{"formula": "MoS8W3", "sg": "Pmm2, #25", "case": "neutral sulfur vacancy (site 4 of 4), 24-atom cell", "xc": "LDA", "calculated ε(lowest unoccupied) − ε(highest occupied) [eV]": 0.183}
{"formula": "wurtzite ZnSe", "sg": "P63mc", "case": "Sb substituting for Se, under +0.75% of biaxial strain in the (0001) plane, 1 in 18", "xc": "HSE", "calculated ε(lowest unoccupied) − ε(highest occupied) [eV]": 0.239}
{"formula": "Ge2Sc2Te5", "sg": "P-3m1, #164", "case": "neutral germanium self-interstitial, 36-atom cell", "xc": "rev-vdW-DF2", "calculated ε(lowest unoccupied) − ε(highest occupied) [eV]": 0.000}
{"formula": "Si4C3Ge", "sg": "I-42m", "case": "neutral Ge-on-C antisite (site 2 of 2), 32-atom cell", "xc": "GGA-PBE", "calculated ε(lowest unoccupied) − ε(highest occupied) [eV]": 0.000}
{"formula": "Si11Sn", "sg": "P-4m2, #115", "case": "neutral silicon vacancy (site 5 of 6), 24-atom cell", "xc": "HSE", "calculated ε(lowest unoccupied) − ε(highest occupied) [eV]": 0.032}
{"formula": "Bi2ITe", "sg": "R-3m, #166", "case": "substitutional lead on the bismuth site (6-fold site), under -1.6% of biaxial strain in the (0001) plane (on the ordered crystal's own axes), 25% Pb", "xc": "rev-vdW-DF2", "calculated ε(lowest unoccupied) − ε(highest occupied) [eV]": 0.000}
{"formula": "Al3In5P2Sb6", "sg": "Pm, #6", "case": "substitutional nitrogen on the phosphorus site (next to 3 Al and 1 In), 1 in 4", "xc": "PBE+D3(BJ)", "calculated ε(lowest unoccupied) − ε(highest occupied) [eV]": 0.000}
{"formula": "Ni3O6Te", "sg": "R3, #146", "case": "neutral oxygen self-interstitial, 40-atom cell", "xc": "GGA-PBEsol", "calculated ε(lowest unoccupied) − ε(highest occupied) [eV]": 0.000}
{"formula": "O3TiV", "sg": "R3c, #161", "case": "neutral oxygen self-interstitial, 40-atom cell", "xc": "AM05", "remark": "not the ground state; doubtful: the moment doesn't fit the electron count, so bands are partly filled on this k-mesh", "calculated ε(lowest unoccupied) − ε(highest occupied) [eV]": 0.000}
{"formula": "MoSe4W", "sg": "P-3m1, #164", "case": "neutral molybdenum vacancy, 36-atom cell", "xc": "rev-vdW-DF2", "remark": "doubtful: the moment doesn't fit the electron count, so bands are partly filled on this k-mesh", "calculated ε(lowest unoccupied) − ε(highest occupied) [eV]": 0.000}
{"formula": "PTa", "sg": "I41md, #109", "xc": "HSE", "calculated ε(lowest unoccupied) − ε(highest occupied) [eV]": 0.100}
{"formula": "AlGaIn4Sb6", "sg": "Pm, #6", "case": "substitutional cadmium on the indium site (site 3 of 4), 1 in 8", "xc": "r²SCAN", "calculated ε(lowest unoccupied) − ε(highest occupied) [eV]": 0.000}
{"formula": "zinc blende CdSe", "case": "substitutional silver on the cadmium site, 1 in 16", "xc": "HSE", "remark": "doubtful: the step to a band edge, which was taken from another method's bands, may not hold here", "calculated ε(lowest unoccupied) − ε(highest occupied) [eV]": 0.000}
{"formula": "K4SnTe4", "sg": "P-43m", "case": "As substituting for Te, 25% As", "xc": "r²SCAN0", "calculated ε(lowest unoccupied) − ε(highest occupied) [eV]": 0.000, "total magnetization of the cell [Bohr magnetons]": 1, "largest local magnetic moment (spin contribution) [Bohr magnetons]": 0.401}
{"formula": "SSb4Se2Te3", "case": "substitutional bromine on the selenium site (6-fold site) in a sheet, 1 in 4", "xc": "r²SCAN", "calculated ε(lowest unoccupied) − ε(highest occupied) [eV]": 0.000}
{"formula": "Mo4S5Te3", "sg": "P3m1, #156", "case": "substitutional phosphorus on the sulfur site (site 1 of 5), 1 in 20", "xc": "LDA", "calculated ε(lowest unoccupied) − ε(highest occupied) [eV]": 0.000}